r²SCAN run on NiAs-type CrSb in P63/mmc finished: ratio of the second-largest to the largest principal plasma energy = 0.93, solar absorptance αs (flat surface) = 50 %, luminous transmittance in daylight (10 nm film) = 22 %, Q_LSP (−ε′/ε″) at 633 nm = 0.00, R at 633 nm = 48 %, ΔR between polarizations at 633 nm = 1 points